Calculated properties

Mg$_4$IrCu (#97), pressurized to 7.5 GPa / vdW-DF-cx (remark: without LO-TO splitting) / top optical phonon: 361 cm-1
In$_6$P$_4$SbAs (#8), (010) biaxial strain, ε = +1.5% / SevenNet-0 (machine-learned potential) / volume: 29 Å³/atom
MgYAlGe$_2$ (#156) / r²SCAN+SOC / energy of formation: -0.6 eV/atom
ordered Zn$_{0.5}$Cd$_{0.5}$At$_2$ (#17), [010]–[001] shear strain: +3.6% / PET-MAD-S 1.6 (machine-learned potential) (remark: doubtful: it relaxed to a cell whose proportions differ from the given one's by over 8%) / energy relative to the unstrained cell: 1.101 meV/atom / shear stress: 0.253 GPa
silver lanthanum molybdate (LaAgMo$_2$O$_8$) (#82), pressurized to 10 GPa / r²SCAN / static permittivity: 13
ordered In$_{0.4}$Al$_{0.6}$P$_{0.2}$As$_{0.8}$ (#119), pressurized to 4 GPa / PET-OMAD-S (machine-learned potential) / volume: 23 Å³/atom
polar orthorhombic zirconia, (010) biaxial strain, ε = +0.5% / HSE06+BSE / refractive index at 589 nm with excitons: 2.344; vs observed: unstrained ZrO2 (phase not stated): refractive index 2.13
HfZn2Ga (F222) / GGA-PBEsol / density of states within about 0.4 eV of the Fermi level: 0.645 states/eV per atom / highest zone-centre vibration of the computed cell: 197.1 cm⁻¹
CsInBr$_2$ (#166), (0001) biaxial strain, ε = +0.75% / r²SCAN / strain normal to the (0001) plane: -1.170 %
SrPdTe (F-43m) / HSE / energy of formation: -1.3 eV/atom
MgMn2Se2Te (Imm2), on the lattice of MgZn2Se2Te / TM / largest spin moment on one atom: 4.348 μB
Ti$_2$Ga$_3$B (#44) / r²SCAN+D3(BJ) / volume: 14 Å³/atom